DFT (r2SCAN) run on Y5GaSn2 [I4/mcm] finished: density = 5.69 g/cm³, energy above competing phases = 11 meV/atom, cohesive energy = 4.52 eV/atom, states at Fermi level = 0.60 per eV per atom
Boltzmann equation in r2SCAN+rVV10 run on InAl2P3 [Cc, no. 9] finished: share of the lattice thermal conductivity that is tunnelling between modes at 300 K by the Boltzmann equation in r2SCAN = 0.47 %, ratio of the best direction's lattice thermal conductivity to the worst's at 300 K by the Boltzmann equation in r2SCAN = 1.20, lattice thermal conductivity in its worst direction at 300 K by the Boltzmann equation in r2SCAN = 22.31 W/(m K), mean width of the phonons, as a share of their frequency, at 300 K by the Boltzmann equation in r2SCAN = 0.50 %, mean lattice thermal conductivity in r2SCAN with dispersion forces at 300 K = 24.8 W/(m K)